According to WC, CoRhNi4Si6 [I4/mmm] (remark: doubtful: it includes the strain energy of another functional's geometry) has an E_mix (ref. CoNi2Si3 and RhNi2Si3, both P4/mmm) of 17.21 meV/atom.